DFT results

Compound & Space group & Functional & Result \\
\hline
Ac2Be2SiO7 & P-421m & r2SCAN & average atomic basin volume of beryllium from Bader analysis 1.5 Å3; average atomic basin volume of actinium from Bader analysis 20.7 Å3; average atomic basin volume of silicon from Bader analysis 2.9 Å3; average atomic basin volume of oxygen from Bader analysis 14.9 Å3 \\
La6Ge3TeSe2 & C2/m & r²SCAN+rVV10 & E_form -1.60 eV/atom \\
Sc4PS3 & Cmmm & r2SCAN & resistivity–mean free path product along the worst axis 15.5 ×10⁻¹⁶ Ω m² \\
BaSrAg2Bi2 & P-3m1 & r²SCAN+rVV10 & percentage of solar radiation absorbed by an opaque slab 55 %; light transmittance τv of a 10 nm layer 19 %; spectral width of the indefinite-permittivity range 0.00 eV; mean ε2 over 800–2500 nm (interband only, no Drude term) 6.1 \\